Simulation summary

r2SCAN run on Ba3LaB24 (P4/mmm) finished: interband ε2 (0.5 eV) = 0.77, interband ε2 (0.75 eV) = 13, interband ε2 (1 eV) = 4.2, interband ε2 (1.25 eV) = 1.4, interband ε2 (1.5 eV) = 0.60, interband ε2 (2 eV) = 1.3
r2SCAN run on Hf3Ni2PtZn3 (P-62m, #189) finished: interband ε2 (0.5 eV) = 91, interband ε2 (0.75 eV) = 48, interband ε2 (1 eV) = 25, interband ε2 (1.25 eV) = 18, interband ε2 (1.5 eV) = 18, interband ε2 (2 eV) = 19
r2SCAN run on Rh4IrZn5 (P4/mmm, #123) finished: interband ε2 (0.5 eV) = 29, interband ε2 (0.75 eV) = 16, interband ε2 (1 eV) = 11, interband ε2 (1.25 eV) = 8.0, interband ε2 (1.5 eV) = 6.7, interband ε2 (2 eV) = 8.6
r2SCAN run on SrPdZn3 (Cmcm, #63) finished: interband ε2 (3 eV) = 4.6, interband ε2 (5 eV) = 3.3
r2SCAN run on SrLaPdAu (Amm2) finished: interband ε2 (0.5 eV) = 46, interband ε2 (0.75 eV) = 39, interband ε2 (1 eV) = 27, interband ε2 (1.25 eV) = 15, interband ε2 (1.5 eV) = 10, interband ε2 (2 eV) = 12
r2SCAN run on TbPtSn (P-62m, #189) finished: interband ε2 (0.5 eV) = 8.4, interband ε2 (0.75 eV) = 7.2, interband ε2 (1 eV) = 16, interband ε2 (1.25 eV) = 24, interband ε2 (1.5 eV) = 28, interband ε2 (2 eV) = 20
r2SCAN run on Ti3NbZn2 (P4/mmm, #123) finished: interband ε2 (3 eV) = 13, interband ε2 (5 eV) = 8.6
r2SCAN run on CaNi5Al7 (Imm2) finished: interband ε2 (0.5 eV) = 112, interband ε2 (0.75 eV) = 63, interband ε2 (1 eV) = 41, interband ε2 (1.25 eV) = 33, interband ε2 (1.5 eV) = 23, interband ε2 (2 eV) = 14
r2SCAN run on CaPd4Cu2 (I4/mmm, #139) finished: interband ε2 (0.5 eV) = 51, interband ε2 (0.75 eV) = 48, interband ε2 (1 eV) = 36, interband ε2 (1.25 eV) = 23, interband ε2 (1.5 eV) = 18, interband ε2 (2 eV) = 15
r2SCAN run on YMg4Pd2 (P42/mnm, #136) finished: interband ε2 (3 eV) = 6.2, interband ε2 (5 eV) = 3.5
r2SCAN run on Zr6RhGa (R-3, #148) finished: interband ε2 (0.5 eV) = 100, interband ε2 (0.75 eV) = 64, interband ε2 (1 eV) = 51, interband ε2 (1.25 eV) = 45, interband ε2 (1.5 eV) = 39, interband ε2 (2 eV) = 29
r2SCAN run on Ti3Mn2Co (P4/mmm, #123) finished: interband ε2 (0.5 eV) = 48, interband ε2 (0.75 eV) = 36, interband ε2 (1 eV) = 30, interband ε2 (1.25 eV) = 28, interband ε2 (1.5 eV) = 25, interband ε2 (2 eV) = 24